TiRuAl6 in P4/mmm | DFT (PBEsol) (remark: without LO-TO splitting) | highest phonon wavenumber at q = 0 (without LO–TO splitting) 380 1/cm
FeCoNi2 in P4/mmm | PBEsol+DMFT | maximum PM-phase persistent d-shell moment 2.375 μ_B | maximum short-time (τ = 0) d-shell moment 2.660 μ_B
TaCoNi in #74 | SevenNet-l3i5 (machine-learned potential) | K_0 241 GPa
PbGe₃Si₆ in #44 | DFT (PBEsol) (remark: without LO-TO splitting) | highest phonon wavenumber at q = 0 (without LO–TO splitting) 467 1/cm
ZnPbGeO4 in Pmc21 | hybrid DFT (HSE06) | lowest zone-centre optic mode frequency (negative when imaginary) 32.76 1/cm
TiIrCdAl in #216 | PET-OMat-S (machine-learned potential) | Voigt–Reuss–Hill shear modulus 33.22 GPa | polycrystalline Young's modulus (Hill) 92.91 GPa | elastic stiffness constant C11 166.9 GPa | elastic stiffness constant C12 145.4 GPa | elastic stiffness constant C44 67.44 GPa | Poisson's ratio (Hill) 0.399
ordered Ge₀.₂₅Si₀.₇₅ in #156, external pressure of 8 GPa | DFT (PBEsol) | lowest zone-centre optic mode frequency (negative when imaginary) 60.85 1/cm
Pd₃Cu in #25 | PET-OMAD-S (machine-learned potential) (remark: without LO-TO splitting) | highest phonon wavenumber at q = 0 (without LO–TO splitting) 237 1/cm